According to PET-MAD-S 1.6 (machine-learned potential), an Ag atom occupying a Zn lattice site (AgZn) in Au7Zn (Fm-3m) (1 in 4) has a substitution energy of 0.23 eV. According to r2SCAN+D4, MgS2 (11-20) (R-3m) (7.9 Å film) has an electron affinity of 3.84 eV.